| formula | symmetry | case | theory | result |
|---|---|---|---|---|
| MgZnSn2As4 | I-4 | substitutional Mn on the Sn site | r²SCAN+rVV10, against HSE06's band edges | defect's acceptor level, above the valence-band top 0.39 eV; defect's deepest level, from the nearer band edge 0.39 eV; peak of the defect's emission 0.46 eV; defect's classical barrier to capture 0.44 eV |
| Sr2V3O9 | Cc | - | HSE06 hybrid DFT | calculated least direct gap 3.10 eV |
| Ge3Te2Se | P-3m1 | - | HSE06 hybrid DFT | calculated least direct gap 0.45 eV; calculated band gap with spin-orbit coupling 0.30 eV |
| Tm2Co3Si5 | C2/c | - | r2SCAN meta-GGA | shear modulus 95 GPa; Young's modulus 236 GPa |
| Ba3Sc2O6 | I4/mmm | - | optB86b-vdW | net moment 0.00 μB/atom |
| ScZrN2 | R-3m | - | r2SCAN meta-GGA | volume 11.7 Å³/atom |
| BaGa2As2 | P21/c | - | HSE06 hybrid DFT | calculated least direct gap 1.83 eV |
| CdZn2Te3 | Cc | (010) surface plane | r²SCAN+rVV10 | semilocal electron affinity 3.68 eV; semilocal ionisation energy 5.35 eV |